Crystal & Symmetry & Functional & Result \\
\hline
ZrIrGe2 & Immm & DFT (r2SCAN) & Zr 4d orbital occupancy per atom 3.0; Zr 4d-band center vs. E_F (occupied states) -2.65 eV; Ir 5d orbital occupancy per atom 8.1; Ir 5d-band center vs. E_F (occupied states) -3.67 eV; Ge 4s orbital occupancy per atom 1.4; Ge 4s-band center vs. E_F (occupied states) -9.62 eV \\
SrTeSe₂ & #6 & r2SCAN+rVV10 & heat of formation -1.16 eV atom⁻¹ \\